Simulation summary

NbCo (space group Pm3̄m, #221); DFT (PBE); density of states within about 0.2 eV of the Fermi energy: 0.669 states/eV per atom; mean Fermi velocity ⟨vF⟩: 3.923 10⁵ m/s; spin polarization near EF: 23.43 %; max. atomic spin moment ms: 1.455 Bohr magnetons
aluminium antimonide (AlSb) (space group R3̄m, #166), P = 4 GPa; DFT (PBEsol); lowest zone-center optical phonon frequency (negative if imaginary): 74.80 cm⁻¹
ZrVSe4 (space group Pc), -2.4% biaxial strain in the (001) plane; DFT (PBEsol); net magnetic moment μ: 0.2 μB/atom
HfSiC₂ (space group R3m, #160); DFT (PBE); C11: 284.2 GPa; C12: 89.75 GPa; C13: 94.15 GPa; C33: 361.1 GPa; C44: -2.27 GPa
PtPd3Si4 (space group P4mm); PET-OMat-S (machine-learned potential); lowest zone-center optical phonon frequency (negative if imaginary): 69.84 cm⁻¹
Pb2HfTiO6 (space group I4/m); DFT (PBEsol); volume: 13 Å³ per atom
TiPt₂Pd (space group P4mm, #99); DFT (PBE); crystal density: 14.54 g/cm^3; average nearest-neighbor distance: 2.742 Å; cell length a: 2.812 Å; cell length c: 7.862 Å; average Pt-site bond length (12 nearest neighbors): 2.826 Å
Fe₃Mn₄Pt (space group I4/mmm, #139); DFT-LDA; theoretical VBM–CBM gap: 0.0 eV